- chalcopyrite AgInS2 (space group I-42d): AMSET without the carriers' screening of phonons (r2SCAN's bands fitted to HSE06's, with spin-orbit coupling) AMSET-calculated hole mobility μ_h at 600 K 9 cm² V⁻¹ s⁻¹, AMSET-calculated p-type power factor maximized over carrier concentration at 600 K 10.9 μW/(cm K²), S (AMSET, p = 10¹⁹ cm⁻³, T = 600 K) 441 μV/K, peak p-type ZT at 600 K with an assumed lattice thermal conductivity 0.43, hole mobility μ_h at 600 K along the second-highest-mobility axis (AMSET) 8 cm² V⁻¹ s⁻¹, polar optical phonon scattering rate of holes in the pure crystal at 600 K 170.3 per ps
- Mg14CdZnO16 (space group I4/mmm, No. 139): HSE06 volume 9.6 Å³/atom
- Bi2OS2 (space group P4/nmm, No. 129): r2SCAN+rVV10 theoretical density 7.63 g cm⁻³, energy above the lowest-energy combination of other phases -5 meV per atom, cohesive energy E_c 3.61 eV/atom
- BaPd2InSn (space group P4/nmm), (201) surface: r2SCAN specific surface energy 0.80 J/m2
- ZrTa3N4 (space group Pm-3m, No. 221), wavelength: 633, thickness: 10: PBEsol, for the best-conducting or the mean polarisation (remark: above a zero of ε1 at 3.98 eV that is too damped to count) energy of the first plasmon for the polarisation of highest conductivity or averaged over polarisations 18.78 eV
- AlSiO3 (space group P-31m), temperature: 300, grain: 20, mass of: Si, mass: 70.8: Boltzmann equation in r2SCAN, with Si's mass set to 70.8 orientationally averaged lattice thermal conductivity κ_lat with boundary scattering in 20 nm grains and the mass of one element changed (r²SCAN-BTE, T = 300 K) 10.01 W/m·K
- K2MnSe2 (space group Ibam), temperature: 300: HSE06 (remark: without scattering by spins) lattice thermal conductivity along the most conductive direction at room temperature from the Boltzmann transport equation with HSE06 1.36 W/m·K, direction-averaged LTC in the isotopically pure limit at room temperature (phonon BTE at the HSE06 level) 0.99 W/m·K, lattice thermal conductivity κ_a at room temperature (Boltzmann transport, HSE06 hybrid functional) 0.92 W/m·K, bb component of the lattice thermal conductivity tensor at room temperature (BTE with HSE06 force constants) 0.68 W/m·K, κ_L,c (300 K, BTE, HSE06) 1.36 W/m·K
- Sc5SnTe5 (space group C2/m), (001) surface: r2SCAN+rVV10 work function 4.35 eV
- InSe3 (space group P1, No. 1): rev-vdW-DF2 calculated electronic band gap 0.41 eV
- MnFe2Ge2 (space group Pmma, No. 51): r2SCAN total magnetic moment per atom 0.00 μB per atom
- Sr2Y3Te6 (space group C2/m, No. 12): r2SCAN+rVV10 E_form -1.80 eV/atom
- ScSe3 (space group Cmcm, No. 63): rev-vdW-DF2 calculated electronic band gap 0.00 eV